Task: estimate the rMS-RPBEl result for HgZnS2 (Pmc21).
Answer: theoretical largest spacing between adjacent energy levels near the Fermi level 0.867 eV and theoretical electronic gap between occupied and empty levels 0.867 eV